Computed values

## free-standing (001) slab of monoclinic (P21/c) HfO₂ with 6 cation layers, 2×1 cell, bare, doped with 1 Si for Hf per 53 Å² cell, dopants in the outermost cation layer
r2SCAN+rVV10 results
remark: this method missed its lab check; includes a lasting rearrangement of the host
segregation energy relative to the film center (negative = favorable): -2.083 eV per Si